Computed values

crystal, system, functional, remark, isotropic hyperfine coupling a_iso of gallium-69 [MHz], ⁶⁹Ga principal hyperfine coupling (smallest in magnitude) [MHz], ⁶⁹Ga hyperfine principal value (intermediate in magnitude) [MHz], principal ⁶⁹Ga hyperfine coupling constant of largest magnitude [MHz]
"In-Ga-Zn oxide (amorphous, 3:2:1 metal atomic ratio)", "Ga atom (neighbours O at 1.83, 1.83, 1.86 and 1.93 Å; nearest metal In at 2.95 Å; 4.88 Å from the defect) at an O vacancy (charge +1; the missing O was bonded to 1 In, 1 Ga and 1 Zn; nearest metals In at 2.2 Å, Ga at 2.5 Å, Zn at 2.6 Å, Zn at 2.7 Å and In at 3.4 Å)", DFT (r2SCAN), not checked against measurements; a learned potential made the glass; it may ionize in a larger cell; this method's Ga and In couplings were 30 to 70% too small in two measured radicals; the isotropic part lacks core polarization; this form is never the stable one in HSE06, 149, 147, 147, 154
InGaZnO4 (amorphous), "Ga atom (neighbours O at 1.81, 1.85 and 1.87 Å; nearest metal Ga at 3.10 Å; 1.8 Å from the defect) with the most spin in its sphere at an O vacancy (charge +1; the missing O was bonded to 1 In, 1 Ga and 2 Zn; nearest metals Ga at 1.8 Å, Zn at 2.1 Å, Zn at 2.1 Å, In at 2.7 Å and In at 3.2 Å)", DFT (r2SCAN), not checked against measurements; a learned potential made the glass; this method's Ga and In couplings were 30 to 70% too small in two measured radicals; the isotropic part lacks core polarization; this form is never the stable one in HSE06, 1215, 1160, 1163, 1322
Ga2O3 (amorphous), "Ga atom (neighbours O at 1.84, 1.86 and 1.91 Å; nearest metal Ga at 3.00 Å; 1.6 Å from the defect) with the most spin in its sphere at an O vacancy (charge +1; the missing O was bonded to 3 Ga; nearest metals Ga at 1.6 Å, Ga at 1.9 Å, Ga at 2.3 Å, Ga at 3.0 Å and Ga at 3.7 Å)", HSE06 on r2SCAN geometries, not checked against measurements; a learned potential made the glass; this method's Ga and In couplings were 30 to 70% too small in two measured radicals; the isotropic part lacks core polarization; this form is never the stable one in HSE06, 2066, 1985, 1987, 2225
"In-Ga-Zn oxide (amorphous, 4:2:3 metal atomic ratio)", "Ga atom (neighbours O at 1.81, 1.86 and 1.92 Å; nearest metal In at 2.92 Å; 1.68 Å from the defect) with the most spin in its sphere at an O vacancy (charge +1; the missing O was bonded to 1 In, 1 Ga and 1 Zn; nearest metals Ga at 1.7 Å, Zn at 1.9 Å, In at 2.1 Å, In at 3.2 Å and Ga at 3.3 Å)", LAK on r2SCAN geometries, not checked against measurements; a learned potential made the glass; the isotropic part lacks core polarization; this form is never the stable one in HSE06, 2317, 2241, 2242, 2470
"In-Ga-Zn oxide (amorphous, 1:3:2 metal atomic ratio)", "Ga atom (neighbours O at 1.81, 1.88, 1.92 and 1.92 Å; H at 2.00 Å; nearest metal Ga at 2.86 Å; 1.89 Å from the defect) at an O vacancy holding one H (charge 0; as H on metal; the missing O was bonded to 3 Ga; nearest metals Ga at 1.9 Å, Ga at 1.9 Å, Ga at 2.5 Å, Ga at 3.3 Å and Ga at 3.3 Å)", DFT (r2SCAN), not checked against measurements; a learned potential made the glass; this method's Ga and In couplings were 30 to 70% too small in two measured radicals; the isotropic part lacks core polarization; this form is never the stable one in HSE06, 72.8, 69.0, 69.4, 80.1
In-Ga-O in the amorphous phase (In:Ga at. ratio 1:5), "Ga atom (neighbours O at 1.76, 1.83, 1.85 and 1.90 Å; nearest metal Ga at 2.97 Å; 4.24 Å from the defect) at an O vacancy (charge +1; the missing O was bonded to 1 In and 2 Ga; nearest metals Ga at 2.1 Å, In at 2.1 Å, Ga at 2.6 Å, Ga at 2.9 Å and Ga at 3.4 Å)", DFT (r2SCAN), not checked against measurements; a learned potential made the glass; it may ionize in a larger cell; this method's Ga and In couplings were 30 to 70% too small in two measured radicals; the isotropic part lacks core polarization; this form is never the stable one in HSE06, 158, 153, 153, 168
amorphous Ga-Zn oxide (Ga:Zn = 5:1), "Ga atom (neighbours O at 1.82, 1.84 and 1.91 Å; H at 1.62 Å; nearest metal Zn at 3.03 Å; 1.62 Å from the defect) at an O vacancy holding one H (charge 0; as H on metal; the missing O was bonded to 3 Ga; nearest metals Ga at 1.7 Å, Ga at 2.2 Å, Ga at 2.3 Å, Zn at 3.2 Å and Ga at 3.5 Å)", LAK on r2SCAN geometries, not checked against measurements; a learned potential made the glass; the isotropic part lacks core polarization; this form is never the stable one in HSE06, 802, 772, 773, 861
Ga-Zn-O in the amorphous phase (Ga:Zn at. ratio 1:1), "Ga atom (neighbours O at 1.80, 1.84, 1.87 and 1.87 Å; nearest metal Zn at 2.93 Å; 4.58 Å from the defect) at an O vacancy (charge +1; the missing O was bonded to 2 Ga and 1 Zn; nearest metals Ga at 1.8 Å, Zn at 2.5 Å, Ga at 2.7 Å, Zn at 3.6 Å and Ga at 3.7 Å)", LAK on r2SCAN geometries, not checked against measurements; a learned potential made the glass; the isotropic part lacks core polarization; this form is never the stable one in HSE06, 63.2, 59.9, 60.0, 69.6
"In-Ga-Zn oxide (amorphous, 1:2:1 metal atomic ratio)", "Ga atom (neighbours O at 1.81, 1.85 and 1.97 Å; nearest metal Ga at 2.87 Å; 1.75 Å from the defect) with the most spin in its sphere at an O vacancy (charge +1; the missing O was bonded to 1 In and 2 Ga; nearest metals Ga at 1.7 Å, In at 2.0 Å, Ga at 2.4 Å, Zn at 2.7 Å and Ga at 3.6 Å)", DFT (r2SCAN), not checked against measurements; a learned potential made the glass; this method's Ga and In couplings were 30 to 70% too small in two measured radicals; the isotropic part lacks core polarization; this form is never the stable one in HSE06, 1510, 1449, 1452, 1630
Ga-Zn-O in the amorphous phase (Ga:Zn at. ratio 2:1), "Ga atom (neighbours O at 1.82, 1.82, 1.89 and 2.02 Å; nearest metal Zn at 2.84 Å; 4.64 Å from the defect) at an O vacancy holding one H (charge 0; as H on metal; the missing O was bonded to 2 Ga and 1 Zn; nearest metals Ga at 1.8 Å, Ga at 2.1 Å, Zn at 2.4 Å, Ga at 3.6 Å and Ga at 3.6 Å)", HSE06 on r2SCAN geometries, not checked against measurements; a learned potential made the glass; it may ionize in a larger cell; this method's Ga and In couplings were 30 to 70% too small in two measured radicals; the isotropic part lacks core polarization; this form is never the stable one in HSE06, 180, 176, 177, 187
Ga-Zn-O in the amorphous phase (Ga:Zn at. ratio 1:2), "Ga atom (neighbours O at 1.82, 1.83, 1.87 and 1.91 Å; nearest metal Zn at 3.02 Å; 5.03 Å from the defect) at an O vacancy (charge +1; the missing O was bonded to 1 Ga and 2 Zn; nearest metals Ga at 1.7 Å, Zn at 1.9 Å, Zn at 2.3 Å, Ga at 3.0 Å and Ga at 3.5 Å)", LAK on r2SCAN geometries, not checked against measurements; a learned potential made the glass; the isotropic part lacks core polarization; this form is never the stable one in HSE06, 39.1, 37.2, 37.3, 42.7
"In-Ga-Zn oxide (amorphous, 1:3:6 metal atomic ratio)", "Ga atom (neighbours O at 1.88, 1.90 and 1.90 Å; H at 2.13 Å; nearest metal Zn at 2.72 Å; 1.7 Å from the defect) with the most spin in its sphere at an O vacancy holding one H (charge 0; as H on metal; the missing O was bonded to 1 Ga and 2 Zn; nearest metals Ga at 1.7 Å, Zn at 1.8 Å, Zn at 2.2 Å, Zn at 2.6 Å and Ga at 3.2 Å)", DFT (r2SCAN), not checked against measurements; a learned potential made the glass; this method's Ga and In couplings were 30 to 70% too small in two measured radicals; the isotropic part lacks core polarization; this form is never the stable one in HSE06, 2286, 2221, 2223, 2415